First-principles data

indium monoselenide, atomically thin sheet, bilayer, 180° twist, Se on top of Se by HSE06 => E_vac − E_VBM 6.23 eV
BeBrCl in Pbam, orthorhombic, 1/1 SL by PBE+D3(BJ) => volume per atom 24.5 Å³ per atom
ordered Ta₀.₅Nb₀.₅C in P-6m2, hexagonal by PBE => cell length a 3.712 Å, c lattice constant 4.426 Å, volumetric mass density 9.364 g/cm^3, mean NN distance 2.143 Å, average distance from Ta to its 5 nearest neighbors 2.171 Å
intermetallic IrNiCu₂ in P3m1, trigonal by r2SCAN (remark: doubtful: it includes the strain energy of another functional's geometry) => E_f 0.08 eV/atom
HfZrCN in P3m1, 4 + 4 superlattice by PBEsol => E_f -1.34 eV/atom
Cr2Se2Te, sheet, two layers, turned 180°, Te over Cr by r2SCAN+rVV10 (remark: doubtful) => WF 5.59 eV
TiHfLaKO₆ in Pm, monoclinic, 1/1 SL by PBEsol => volumetric mass density 6.499 g/cm^3, mean NN distance 2.093 Å, cell length a 4.023 Å, lattice constant b 3.980 Å, c lattice constant 7.985 Å, β angle of the conventional unit cell 90.07 degrees
InGaAsP in Pmm2, 1 + 1 superlattice by PBEsol => volume per atom 24.0 Å³ per atom
ZnHgTeSe in R3m, rhombohedral by SevenNet-l3i5 (machine-learned potential) => C44 12.72 GPa, max. Γ phonon freq. (computed cell) 161.3 cm-1
Sc₂TaNbO₈ (scandium tantalum niobium oxide) in P2, monoclinic, 1/1 SL by LDA => volume per atom 11.1 Å³ per atom
ZrCrCN in P3m1 by r2SCAN => magnetic moment per atom 0.55 Bohr magnetons per atom
Zr₂CoP (zirconium cobalt phosphide) in P2₁/m, monoclinic by PBEsol (remark: doubtful: it includes the strain energy of another functional's geometry) => E_f -1.03 eV/atom
2H delafossite AlAuO₂ by PBE => volumetric mass density 9.277 g/cm^3, mean NN distance 1.988 Å, cell length a 2.929 Å, c lattice constant 12.33 Å, average distance from Al to its 6 nearest neighbors 1.939 Å
tantalum disulfide, atomically thin sheet, parallel-stacked bilayer, S on top of S by rev-vdW-DF2 => WF 5.30 eV
BiSbSTe2, sheet by HSE06 => calculated direct gap Eg,dir 1.549 eV
intermetallic FeCoNi in I4mm, tetragonal by r2SCAN => N(E) within ~0.4 eV of EF 0.769 states/eV per atom, degree of spin polarisation around EF -67.53 %, largest atomic spin magnetic moment 2.825 μ_B